{"formula": "Nb2TaV3C6", "sg": "#174", "xc": "GGA-PBEsol", "heat of formation [eV/atom]": 0.0}
{"formula": "Bi4Sb2Te9", "sg": "#12", "case": "two-dimensional (2D) nanosheet, 1L", "xc": "PBE+D3(BJ)", "heat of formation [eV/atom]": -0.1}